Calculated properties

DD-PBE0 on HSE06 geometries gives the sodium-vacancy pair (Na_Mg–V_O) in rock-salt magnesium oxide (charge 0, spin 1/2, about C4v symmetry, nucleus: O with 5 Mg at 2.02 to 2.11 Å and 1 Na at 2.21 Å, 4.8 Å from the atom with the most spin, mean of 4 alike) an isotropic ¹⁷O hyperfine coupling a of -8.77 MHz, an axial ¹⁷O hyperfine coupling b (A∥ = a + 2b) of -1.87 MHz, a quadrupole coupling eQVzz/h of ¹⁷O of 1.16 MHz and a net spin on the atom (in its Voronoi cell) of 0.011 electrons.

DD-PBE0 on HSE06 geometries predicts that the silicon-tantalum pair (Si_Zr–Ta_Zr) in monoclinic zirconium dioxide (P21/c) (charge 0, spin 1/2, about C1 symmetry, nucleus: O with 1 Si at 1.66 Å and 2 Zr at 2.14 to 2.20 Å, 1.66 Å from the atom with the most spin) (remark: this charge is never the stable one) has an isotropic ¹⁷O hyperfine coupling a of -64.3 MHz, an axial ¹⁷O hyperfine coupling b (A∥ = a + 2b) of -8.75 MHz, a quadrupole coupling eQVzz/h of ¹⁷O of -3.29 MHz and a net spin on the atom (in its Voronoi cell) of 0.055 electrons.

HSE06 predicts that the carbon-fluorine pair (C_O–F_O) in HZO (Pc) (polar orthorhombic phase, Hf and Zr in alternate (001) planes, charge -2, spin 1/2, on the O site with 1 Hf and 2 Zr at a mean 2.11 Å and the O site with 2 Hf and 2 Zr at a mean 2.19 Å, about C1 symmetry, nucleus: O with 2 Hf at 2.13 to 2.18 Å and 2 Zr at 2.14 to 2.18 Å, 2.18 Å from the atom with the most spin) has an isotropic ¹⁷O hyperfine coupling a of -2.12 MHz, an axial ¹⁷O hyperfine coupling b (A∥ = a + 2b) of -6.71 MHz, a quadrupole coupling eQVzz/h of ¹⁷O of -0.84 MHz, a field-gradient asymmetry η of 0.69, a net spin on the atom (in its Voronoi cell) of 0.082 electrons and a net p spin on the atom (in its PAW sphere) of 0.020 electrons.

HSE06 predicts that Sn on Hf's site next to Zr on Hf's site in monoclinic HfO2 (P21/c) (charge -1, spin 1/2, about C1 symmetry, nucleus: O with 3 Hf at 2.11 to 2.20 Å and 1 Sn at 2.36 Å, 2.36 Å from the atom with the most spin) (remark: this charge is never the stable one) has an isotropic ¹⁷O hyperfine coupling a of -50.9 MHz, an axial ¹⁷O hyperfine coupling b (A∥ = a + 2b) of -7.48 MHz, a quadrupole coupling eQVzz/h of ¹⁷O of -0.71 MHz, a field-gradient asymmetry η of 0.77, a net spin on the atom (in its Voronoi cell) of 0.062 electrons and a net s spin on the atom (in its PAW sphere) of 0.006 electrons.

DD-PBE0 on HSE06 geometries gives the yttrium-vacancy pair (Y_Al–V_Al) in alpha-aluminum oxide (R-3c) (charge 0, spin 1/2, about C1 symmetry, nucleus: O with 4 Al at 1.84 to 2.01 Å, 2.51 Å from the atom with the most spin) (remark: a lower, rearranged state exists) an isotropic ¹⁷O hyperfine coupling a of -15.1 MHz, an axial ¹⁷O hyperfine coupling b (A∥ = a + 2b) of -13.8 MHz, a quadrupole coupling eQVzz/h of ¹⁷O of 1.18 MHz and a net spin on the atom (in its Voronoi cell) of 0.075 electrons.

HSE06 predicts that silicon-site lead in quartz (silica) (P3221) (charge -1, spin 1/2, about C1 symmetry, nucleus: O with 1 Si at 1.57 Å and 1 Pb at 2.11 Å, 2.11 Å from the atom with the most spin) has an isotropic ¹⁷O hyperfine coupling a of -66.4 MHz, an axial ¹⁷O hyperfine coupling b (A∥ = a + 2b) of -9.83 MHz, a quadrupole coupling eQVzz/h of ¹⁷O of -4.57 MHz, a field-gradient asymmetry η of 0.59, a net spin on the atom (in its Voronoi cell) of 0.060 electrons and a net s spin on the atom (in its PAW sphere) of 0.008 electrons.

DD-PBE0 on HSE06 geometries predicts that titanium-site nickel in rutile titanium dioxide (P42/mnm) (charge +2, spin 1, about Cs symmetry, nucleus: O with 3 Ti at 1.88 to 2.13 Å, 2.74 Å from the atom with the most spin) (remark: a lower, rearranged state exists; the ground state is unsure) has an isotropic ¹⁷O hyperfine coupling a of -4.61 MHz, an axial ¹⁷O hyperfine coupling b (A∥ = a + 2b) of 2.83 MHz, a quadrupole coupling eQVzz/h of ¹⁷O of -1.70 MHz and a net spin on the atom (in its Voronoi cell) of 0.062 electrons.

HSE06 gives the lithium-sulfur pair (Li_Zn–S_O) in wurtzite zinc oxide (P63mc) (charge 0, spin 1/2, about Cs symmetry, nucleus: O with 4 Zn at 1.95 to 1.99 Å, 3.29 Å from the atom with the most spin, mean of 2 alike) (remark: this charge is never the stable one) an isotropic ¹⁷O hyperfine coupling a of -2.70 MHz, an axial ¹⁷O hyperfine coupling b (A∥ = a + 2b) of -4.15 MHz, a quadrupole coupling eQVzz/h of ¹⁷O of -0.81 MHz, a field-gradient asymmetry η of 0.36, a net spin on the atom (in its Voronoi cell) of 0.022 electrons and a net s spin on the atom (in its PAW sphere) of 0.001 electrons.

PBEsol on HSE06 geometries predicts that the lithium-zinc pair (Li_Ga–Zn_Ga) in beta-gallium(III) oxide (charge 0, spin 1/2, on the Ga site with 4 O at a mean 1.84 Å and the Ga site with 4 O at a mean 1.84 Å, about C1 symmetry, nucleus: O with 2 Ga at 1.87 to 1.98 Å and 1 Li at 1.93 Å, with the most spin) has an isotropic ¹⁷O hyperfine coupling a of -49.2 MHz, an axial ¹⁷O hyperfine coupling b (A∥ = a + 2b) of -82.5 MHz, a quadrupole coupling eQVzz/h of ¹⁷O of -5.75 MHz and a net spin on the atom (in its Voronoi cell) of 0.532 electrons.

DD-PBE0 on HSE06 geometries gives Ag on Ge's site in rutile GeO2 (P42/mnm) (charge 0, spin 1/2, about D2h symmetry, nucleus: O with 2 Ge at 1.86 to 1.90 Å and 1 Ag at 1.97 Å, 1.97 Å from the atom with the most spin, mean of 4 alike) an isotropic ¹⁷O hyperfine coupling a of -18.8 MHz, an axial ¹⁷O hyperfine coupling b (A∥ = a + 2b) of -7.26 MHz, a quadrupole coupling eQVzz/h of ¹⁷O of 10.3 MHz and a net spin on the atom (in its Voronoi cell) of 0.038 electrons.